{"formula": "monoclinic ordered Ga0.25Al0.75P0.75Sb0.25", "sg": "Cm", "case": "P = 4 GPa", "xc": "DFT-r2SCAN", "lowest Γ-point phonon frequency excluding acoustic modes (imaginary reported as negative) [cm^-1]": 59.88}
{"formula": "Mg4ZnO5", "sg": "Immm", "case": "at 4 GPa", "xc": "DFT-PBEsol", "lowest Γ-point phonon frequency excluding acoustic modes (imaginary reported as negative) [cm^-1]": 142.4, "lattice thermal conductivity (κxx + κyy + κzz)/3 at 300 K [W/(m K)]": 22.43, "isotopically pure lattice thermal conductivity κ_pure at 300 K, averaged over x, y and z [W/(m K)]": 23.47}
{"formula": "monoclinic Au3BiSe4", "sg": "C2/m", "case": "in the Ag3BiSe4 lattice", "xc": "DFT-PBEsol", "lowest Γ-point phonon frequency excluding acoustic modes (imaginary reported as negative) [cm^-1]": -83.38}
{"formula": "cubic Sc3ZnN", "sg": "Pm-3m", "xc": "DFT-PBEsol", "lowest Γ-point phonon frequency excluding acoustic modes (imaginary reported as negative) [cm^-1]": 137.8}
{"formula": "V2In", "sg": "I4/mmm", "xc": "DFT-HSE06", "lowest Γ-point phonon frequency excluding acoustic modes (imaginary reported as negative) [cm^-1]": 163.9}
{"formula": "tetragonal CsLiMnTe2", "sg": "I-4m2", "case": "+1.6% (001) biaxial strain, out-of-plane dimension fixed", "xc": "SevenNet-0 (machine-learned potential)", "remark": "not the ground state", "lowest Γ-point phonon frequency excluding acoustic modes (imaginary reported as negative) [cm^-1]": 32.95}
{"formula": "monoclinic ordered InTa0.5Nb0.5O4", "sg": "P2", "case": "(010) plane strained biaxially by -1.5%", "xc": "DFT-r2SCAN", "lowest Γ-point phonon frequency excluding acoustic modes (imaginary reported as negative) [cm^-1]": 116.1, "mean electronic dielectric constant ε∞": 4.639, "static refractive index n(0) averaged over directions": 2.154}
{"formula": "Sr3Ti2ZrO9", "sg": "P-3m1", "case": "+2.4% biaxial strain in the (0001) plane, other dimensions held", "xc": "DFT-PBEsol", "lowest Γ-point phonon frequency excluding acoustic modes (imaginary reported as negative) [cm^-1]": -123.2, "mean electronic dielectric constant ε∞": 5.696, "static refractive index n(0) averaged over directions": 2.387, "birefringence n∥ − n⊥ relative to the optic axis": -0.023}